Simulation summary

Q: What does HSE06 (partly with r2SCAN force constants) + T-matrix give for Al on C's site in 4H-SiC (P63mc) (4H polytype, hexagonal (h) C site, charge +1, 2 unpaired electrons) (remark: not checked against measurements; the defect's scattering is probably a little low; a charged defect's resonance can depend on the cell's size; leaves out scattering by the defect's spin or reorientation; from a small supercell, whose images affect the defect strongly)?
A: The lowest frequency of resonant phonon scattering, identified from phase shifts, sharp or broad is 4.7 THz.

Q: What does r2SCAN + T-matrix give for Hf on Zn's site in wurtzite ZnO (P63mc) (charge +2) (remark: not checked against measurements; the defect's scattering is probably a little low; a charged defect's resonance can depend on the cell's size; the change in the bonds probably reaches beyond the atoms calculated)?
A: The lowest frequency of resonant phonon scattering, identified from phase shifts, sharp or broad is 1.3 THz.

Q: What does HSE06 (partly with r2SCAN force constants) + T-matrix give for Cu substituting for Al in sapphire (Al₂O₃) (neutral, 2 unpaired electrons) (remark: not checked against measurements; leaves out scattering by the defect's spin or reorientation)?
A: The lowest frequency of resonant phonon scattering, identified from phase shifts, sharp or broad is 11 THz.

Q: What does HSE06 (partly with r2SCAN force constants) + T-matrix give for a Ti interstitial defect in w-AlN (charge +2, 2 unpaired electrons) (remark: not checked against measurements; the defect's scattering is probably a little low; a charged defect's resonance can depend on the cell's size; leaves out scattering by the defect's spin or reorientation)?
A: The lowest frequency of resonant phonon scattering, identified from phase shifts, sharp or broad is 4.5 THz.

Q: What does PBEsol (partly with r2SCAN force constants) + T-matrix give for P on In's site in zinc-blende InAs (F-43m) (charge +2) (remark: not checked against measurements; the defect's scattering is probably a little low; a charged defect's resonance can depend on the cell's size; the host's gap nearly or wholly closes in this functional)?
A: The lowest frequency of resonant phonon scattering, identified from phase shifts, sharp or broad is 1.4 THz.

Task: estimate the HSE06 (partly with r2SCAN force constants) + T-matrix result for Se substituting for O in baddeleyite-type HfO₂ (threefold O site, neutral, Se relaxed off the site) (remark: not checked against measurements; the host's anharmonic force constants fit less well than usual).
Answer: lowest frequency of resonant phonon scattering, identified from phase shifts, sharp or broad 3.0 THz

Task: estimate the PBEsol (partly with r2SCAN force constants) + T-matrix result for Al on In's site in zinc-blende InP (F-43m) (neutral) (remark: not checked against measurements).
Answer: lowest frequency of resonant phonon scattering, identified from phase shifts, sharp or broad 2.9 THz

Task: estimate the PBEsol (partly with r2SCAN force constants) + T-matrix result for As on B's site in zinc-blende BP (F-43m) (charge +2) (remark: not checked against measurements; from a small supercell, whose images affect the defect strongly).
Answer: lowest frequency of resonant phonon scattering, identified from phase shifts, sharp or broad 4.9 THz

Task: estimate the HSE06 (partly with r2SCAN force constants) + T-matrix result for a H interstitial defect in alpha-Ga₂O₃ (R3̄c) (charge +1) (remark: not checked against measurements; the defect's scattering is probably a little low; a charged defect's resonance can depend on the cell's size).
Answer: lowest frequency of resonant phonon scattering, identified from phase shifts, sharp or broad 4.1 THz